{"compound": "B2 Cd3 O6", "space_group": "P-1", "system": "neutral B-site vacancy (site 1 of 2), 44-atom cell", "method": "r2SCAN", "cell spin magnetic moment [μB]": 1, "maximum site-projected spin moment [μB]": 0.321}
{"compound": "PdCo2NiGe2", "space_group": "P3m1", "system": "(11-20) surface, 4.0 Å film", "method": "optB86b-vdW", "vacuum work function [eV]": 4.81}